rVV10 predicts that As4 Te5 (P2_1/m, #11) has a mean distance from the Te site to its 2 nearest neighbours of 2.691 Å.
PBEsol gives InAlTe2 (Cc) a mean distance from the Te site to its 2 nearest neighbours of 2.640 Å.